First-principles data

trigonal Si$_2$Te$_3$ (silicon sesquitelluride) (P$\bar{3}$1m, trigonal), atomically thin sheet, 3 layers / rVV10 / vacuum work function: 4.9 eV
orthorhombic Ti$_3$Ge (Cmcm, orthorhombic), (100) slab, 9.0 Å film / PBEsol / vacuum work function: 3.3 eV
CoPt8 (I4/mmm), (100) surface, 8.2 Å film / PBEsol / vacuum work function: 5.4 eV
CuSO4, Cl substituting for O (1-fold site) in a sheet, 1 in 16 / PBEsol (remark: not the ground state; doubtful) / vacuum work function: 6.4 eV
Ca3Ag2 (P4/mbm), (100) surface, 16.0 Å film / HSE06 / vacuum work function: 2.9 eV
CsCrTe2 (R-3m), (11-20) surface, 4.1 Å film / r2SCAN / vacuum work function: 3.6 eV
rhombohedral CuAl$_4$ (R$\bar{3}$m, rhombohedral), (10$\bar{1}$1) slab, 9.7 Å film / OFR2 / vacuum work function: 4.2 eV
tetragonal BaIr$_4$Ge$_6$ (I$\bar{4}$2m, tetragonal), (001) slab, 4.5 Å film / PBEsol / vacuum work function: 4.8 eV
tetragonal Mg$_5$In$_4$Al (P4/mmm, tetragonal), (110) slab, 6.8 Å film / MS-PBEl / vacuum work function: 3.8 eV
tetragonal Pt$_2$Au (I4/mmm, tetragonal), (110) slab, 9.9 Å film / HSEsol / vacuum work function: 5.7 eV
trigonal Rh$_2$Ga$_2$Ge (P$\bar{3}$m1, trigonal), (10$\bar{1}$0) slab, 3.6 Å film / r²SCAN+D3(BJ)-ATM (remark: doubtful) / vacuum work function: 4.5 eV
Y3Pt2AgIn3 (P-62m), (10-10) surface, 6.7 Å film / PBEsol / vacuum work function: 3.5 eV